DFT results

We ran PBEsol+D3(BJ) on Al<sub>2</sub>BP<sub>3</sub> (space group I-4m2) (strained +4.5% in shear between [001] and [110]) and found that its E<sub>strain</sub> is 7.091 meV atom⁻¹ and its shearing stress is 2.999 GPa.